DFT results

| formula | symmetry | theory | result |
|---|---|---|---|
| Li₃Ag₂Ge₃ | Pn-3m, #224 | DFT (r2SCAN) | avg. Bader charge (Li) 0.87 e; avg. Bader charge (Ag) -0.47 e; avg. Bader charge (Ge) -0.55 e |
| TlCdAsCl₆ | P312, #149 | r2SCAN+rVV10 | avg. Bader charge (Tl) 0.79 e; avg. Bader charge (Cd) 1.23 e; avg. Bader charge (As) 1.37 e; avg. Bader charge (Cl) -0.57 e |
| Cs₃Ba₂UTe₆ | C2/m, #12 | r2SCAN+rVV10 | avg. Bader charge (Cs) 0.76 e; avg. Bader charge (Ba) 1.40 e; avg. Bader charge (U) 1.81 e; avg. Bader charge (Te) -1.15 e |
| BaCa₂LaAu | P4/mmm, #123 | DFT (r2SCAN) | avg. Bader charge (Ba) 0.63 e; avg. Bader charge (Ca) 1.13 e; avg. Bader charge (La) 0.07 e; avg. Bader charge (Au) -2.95 e |
| Cs₃VO(CO₃)(O₂)₂ | Cm, #8 | DFT (r2SCAN) | avg. Bader charge (Cs) 0.90 e; avg. Bader charge (V) 2.22 e; avg. Bader charge (C) 2.33 e; avg. Bader charge (O) -0.91 e |
| Ca₂Pt₇ZnP₃ | I-4m2, #119 | DFT (r2SCAN) | avg. Bader charge (Ca) 1.44 e; avg. Bader charge (Pt) -0.49 e; avg. Bader charge (Zn) 0.79 e; avg. Bader charge (P) -0.09 e |
| MgHgSe₂ | P3m1, #156 | r2SCAN+rVV10 | avg. Bader charge (Mg) 1.67 e; avg. Bader charge (Hg) 0.44 e; avg. Bader charge (Se) -1.06 e |
| Y₈AgGe₅ | I-4, #82 | DFT (r2SCAN) | avg. Bader charge (Y) 1.59 e; avg. Bader charge (Ag) -1.79 e; avg. Bader charge (Ge) -2.18 e |